r²SCAN, intrinsic part, bands filled at 300 K gives SrAuSb (#194) a spin Hall conductivity σSH from the r2SCAN meta-GGA of 207 ħ/e S/cm and a SHC for spin along the spin-current direction (r2SCAN) of 286 ħ/e S/cm.